Computed values

We ran r2SCAN+rVV10//rev-vdW-DF2 on the reaction HCHO* → CH2* + O* on Si-terminated Mo3Si(110) (remark: the same calculation in rev-vdW-DF2 missed its lab check) and found that its activation barrier from the adsorbed reactant is 0.71 eV and its energy of the transition state relative to the gas-phase reactant is -0.66 eV.
We ran r2SCAN+rVV10//rev-vdW-DF2 on the reaction CH3CNC* → CH2CNC* + H* on Rh(111) (remark: the same calculation in rev-vdW-DF2 missed its lab check; the slab's lower magnetic state isn't used) and found that its activation barrier from the adsorbed reactant is 0.48 eV.
When cyclo[C(CH3)(SiCl3)CHCHCHCH]* → MeCp* + SiCl3* on Si-terminated PtSi(011) (b < a < c) is calculated with r2SCAN+rVV10//rev-vdW-DF2 (remark: the same calculation in rev-vdW-DF2 missed its lab check; further bonds break past the saddle), the activation barrier from the adsorbed reactant is 2.31 eV and the energy of the transition state relative to the gas-phase reactant is 0.10 eV.
When the dissociation of SiH3N(C(CH3)(NCH3))(CH3)* into Me-amd* and SiH3* on Si-terminated NiSi2(111) (Me-amd: N,N'-dimethylacetamidinate) is calculated with rev-vdW-DF2 (remark: this method missed its lab check; it probably has a faster way to split), the activation barrier from the adsorbed reactant is 0.37 eV and the energy of the transition state relative to the gas-phase reactant is -0.72 eV.
We ran RPBE//rev-vdW-DF2 on the dissociation of adsorbed CH2CCH into adsorbed CH2CC and H on Mo(111) and found that its activation barrier from the adsorbed reactant is 0.53 eV.
When the reaction RuCp(CO)* → Ru(CO)* + (Cp)* on Ru(10-11) is calculated with RPBE//rev-vdW-DF2 (remark: DFT didn't follow the whole path), the activation barrier from the adsorbed reactant is 1.55 eV.
We ran r2SCAN+rVV10//rev-vdW-DF2 on the reaction CuO(cod)* → Cu(cod)* + O* on Cu(111) (cod: 1,5-cyclooctadiene) (remark: the same calculation in rev-vdW-DF2 missed its lab check; the saddle has no imaginary mode on a rigid slab; the top lies below the separated reactants or products) and found that its activation barrier from the adsorbed reactant is 0.08 eV.
When the formation of Mo(NH)F3* and HF* from Mo(HF)(NH)F3* on the Mo/N-terminated (001) facet of β-phase Mo2N is calculated with optB88-vdW//rev-vdW-DF2 (remark: the same calculation in rev-vdW-DF2 missed its lab check), the activation barrier from the adsorbed reactant is 0.10 eV.
When the reaction CHOH* → HCO* + H* on Al/Co-terminated CoAl(110) is calculated with r2SCAN+rVV10//rev-vdW-DF2 (remark: the same calculation in rev-vdW-DF2 missed its lab check; the slab's lower magnetic state isn't used), the activation barrier from the adsorbed reactant is 0.67 eV.
We ran r2SCAN+rVV10//rev-vdW-DF2 on the dissociation of adsorbed SiHCl into adsorbed SiH and Cl on Ni(111) (remark: the same calculation in rev-vdW-DF2 missed its lab check) and found that its activation barrier from the adsorbed reactant is 0.08 eV.
When the reaction SiI3N(C(CH3)(NCH3))(CH3)* → SiI2N(C(CH3)(NCH3))(CH3)* + I* on Co/Si-terminated CoSi(100) is calculated with RPBE//rev-vdW-DF2 (remark: a lower, chelated state may have been missed; the saddle is mainly another motion than the bond's breaking; the reactant is unbound in this method, so this means little; the top lies below the separated reactants or products), the activation barrier from the adsorbed reactant is -0.20 eV.
When the reaction CHCHCHCCH* → CHCHCH* + CHC* on Al-terminated RuAl(100) is calculated with rev-vdW-DF2 (remark: this method missed its lab check), the activation barrier from the adsorbed reactant is 1.45 eV.
We ran optB88-vdW//rev-vdW-DF2 on the reaction Rh(Me-amd)(CO)* → Rh(CO)* + Me-amd* on Al/Rh-terminated RhAl(110) (Me-amd: N,N'-dimethylacetamidinate) (remark: the same calculation in rev-vdW-DF2 missed its lab check; the top lies below the separated reactants or products) and found that its activation barrier from the adsorbed reactant is 0.23 eV.
When IrH(PF3)3(ads) → IrH(PF3)2(ads) + PF3(ads) on mixed-terminated (Al/Ir) IrAl(110) is calculated with rev-vdW-DF2 (remark: this method missed its lab check; the barrier may be too low, as DFT didn't follow the whole path), the activation barrier from the adsorbed reactant is 0.82 eV.
When the reaction TaBr3* → TaBr2* + Br* on Si-terminated TaSi2(10-12) is calculated with RPBE//rev-vdW-DF2 (remark: the surface itself rearranges), the activation barrier from the adsorbed reactant is 0.17 eV.
We ran optB88-vdW//rev-vdW-DF2 on the reaction Ti(N(CH3)2)(Cp)* → Ti(N(CH3)2)* + (Cp)* on Si-terminated TiSi(210) (axes b < c < a) (remark: the same calculation in rev-vdW-DF2 missed its lab check) and found that its activation barrier from the adsorbed reactant is 2.11 eV.
When O atom transfer from adsorbed cyclo[C(CH2CH3)(O)CHCHCHCH] to the Ir(211) surface to leave adsorbed EtCp is calculated with optB88-vdW//rev-vdW-DF2 (remark: the same calculation in rev-vdW-DF2 missed its lab check), the activation barrier from the adsorbed reactant is 1.08 eV.
We ran rev-vdW-DF2 on the surface reaction cyclo[CH2CH2CH2CHCH](ads) → cyclo[CH2CH2CHCHCH](ads) + H(ads) on Co(0001) (remark: this method missed its lab check) and found that its activation barrier from the adsorbed reactant is 0.41 eV and its energy of the transition state relative to the gas-phase reactant is -0.75 eV.
When the reaction Al(CH3CH(CH3)O)(CH3)* → Al(CH3CH(CH3)O)* + CH3* on Al-terminated Al3Ti(110) is calculated with rev-vdW-DF2 (remark: this method missed its lab check; the top lies below the separated reactants or products), the activation barrier from the adsorbed reactant is 0.92 eV.
When the dissociation of adsorbed SiCl2CH3 into adsorbed SiClCH3 and Cl on W(110) is calculated with RPBE//rev-vdW-DF2 (remark: further bonds break past the saddle), the activation barrier from the adsorbed reactant is 0.14 eV.
When MoO2Cl2(ads) → MoOCl2(ads) + O(ads) on tetragonal MoSi2(112) (Si termination, Si precoverage 16.9 nm⁻²) (cell cross-section 1.24 nm^2) is calculated with RPBE//rev-vdW-DF2 (remark: the surface itself rearranges; the layer rearranges into a lower form than its reference; the layer has a lower arrangement that the search missed; the saddle has no imaginary mode on a rigid slab; counts from the reactant's rearranged layer; the top may be too high, as its layer is in a higher form than the reactant's; the saddle is mainly another motion than the bond's breaking; further bonds break past the saddle), the activation barrier from the adsorbed reactant is 0.52 eV.
We ran RPBE//rev-vdW-DF2 on cyclo[CH(SiCl2)CHCHCHCH]* → cyclo[CH(SiCl)CHCHCHCH]* + Cl* on the Si-terminated (10-12) surface of NbSi2 and found that its activation barrier from the adsorbed reactant is 0.15 eV.
When the loss of one H atom from adsorbed CH2NH to the Ni/Si-terminated NiSi(111) surface, leaving CH2N* and H* is calculated with r2SCAN+rVV10//rev-vdW-DF2 (remark: the same calculation in rev-vdW-DF2 missed its lab check), the activation barrier from the adsorbed reactant is 1.61 eV and the energy of the transition state relative to the gas-phase reactant is -1.16 eV.
We ran RPBE//rev-vdW-DF2 on CHCHCH* → C2H2* + CH* on Si-terminated RhSi(011) (MnP-type, b < a < c) and found that its activation barrier from the adsorbed reactant is 2.28 eV.
When the reaction IrCp(CO)2* → Ir(CO)2* + (Cp)* on Si-terminated IrSi(011) (axes b < a < c) is calculated with r2SCAN+rVV10//rev-vdW-DF2 (remark: the same calculation in rev-vdW-DF2 missed its lab check), the activation barrier from the adsorbed reactant is 0.14 eV and the energy of the transition state relative to the gas-phase reactant is -2.60 eV.
We ran rev-vdW-DF2 on the reaction TaH2(Cp)* → TaH(Cp)* + H* on N-terminated ε-TaN(10-11) (remark: this method missed its lab check; the barrier may be too low, as DFT didn't follow the whole path) and found that its activation barrier from the adsorbed reactant is 0.66 eV.
We ran rev-vdW-DF2 on the reaction Ti(N(CH3)2)2(Cp)* → Ti(N(CH3)2)2* + (Cp)* on N/Ti-terminated TiN(100) (remark: this method missed its lab check; DFT didn't follow the whole path) and found that its activation barrier from the adsorbed reactant is 1.18 eV.
We ran optB88-vdW//rev-vdW-DF2 on the loss of one Cl atom from adsorbed HfNCl2 to the Hf/N-terminated HfN(100) surface, leaving HfNCl* and Cl* (remark: the same calculation in rev-vdW-DF2 missed its lab check; the program warned about an electronic state) and found that its activation barrier from the adsorbed reactant is 0.94 eV.
We ran r2SCAN+rVV10//rev-vdW-DF2 on the reaction Ru(tmm)(CO)2* → Ru(CO)2* + tmm* on Ru/Si-terminated CsCl-type RuSi(110) (tmm: trimethylenemethane) (remark: the same calculation in rev-vdW-DF2 missed its lab check; close to its periodic image, so may depend on the cell's size) and found that its activation barrier from the adsorbed reactant is 1.37 eV.
We ran rev-vdW-DF2 on splitting of chemisorbed Al(CH3)2BrCl into adsorbed Al(CH3)2Br and a chlorine adatom on Al-terminated Al3Ta(110) (remark: this method missed its lab check; an earlier saddle may be higher) and found that its activation barrier from the adsorbed reactant is 0.56 eV.
We ran optB88-vdW//rev-vdW-DF2 on the reaction Al(C2H5)2(dmap)* → Al(C2H5)2* + dmap* on Al-terminated θ-CuAl2(001) (dmap: 1-dimethylamino-2-propoxide) (remark: the same calculation in rev-vdW-DF2 missed its lab check; the barrier may be too low, as DFT didn't follow the whole path; the barrier may be far too high, as the path may not begin at the reactant's lowest pose; an earlier saddle may be higher) and found that its activation barrier from the adsorbed reactant is 1.43 eV and its energy of the transition state relative to the gas-phase reactant is -0.50 eV.
When the elementary step CH3C(CH)NCCH2* + * → CH3CCH* + CH2CN* on Si-terminated CoSi2(111) is calculated with rev-vdW-DF2 (remark: this method missed its lab check), the activation barrier from the adsorbed reactant is 1.18 eV.